DFT results

- HgPdLa (#189), (10-10) surface, 13.4 Å slab: SCAN+rVV10 N(E) within ~0.2 eV of E_F 0.728 states/eV per atom
- Sn₃ZnPt₄Ca₂ (#115), neutral Zn interstitial, 30-atom simulation cell: r²SCAN N(E) within ~0.4 eV of E_F 0.426 states/eV per atom
- Pd₃Mo₂ (#139), (001) surface, 9.9 Å slab: vdW-DF3-opt2 (remark: doubtful: it includes the strain energy of another functional's geometry) E_surf 1.70 J/m²
- Ra2Si (Fm-3m), (110) surface, 11.4 Å film: PBEsol N(E) within ~0.2 eV of E_F 0.577 states/eV per atom
- WAl5 (P6322), Sn substituting for Al (site 1 of 3), 1 in 30: MS-B86bl (remark: doubtful: it includes the strain energy of another functional's geometry) substitution energy 1.32 eV
- Mg9AlPd4Cu2 (P1), close pair: r²SCAN N(E) within ~0.4 eV of E_F 0.317 states/eV per atom
- Ga₂Zn₃Ag₂ (#12), (100) surface, 8.6 Å slab: r²SCAN (remark: doubtful) N(E) within ~0.2 eV of E_F 0.300 states/eV per atom
- W₃S₂ (#139): r2SCAN+rVV10 unit cell dimension a 2.918 Å, unit-cell edge length c 19.46 Å, density ρ 12.34 g/cm³, mean NN distance 2.537 Å, average distance from S to its 4 nearest neighbors 2.446 Å